Calculated properties

La2Rh4NiPdB2 in I4/mmm by DFT-PBEsol => bulk modulus 176 GPa
MgAuPd2 in P4/mmm by PET-OMat-S (machine-learned potential) => bulk modulus 121 GPa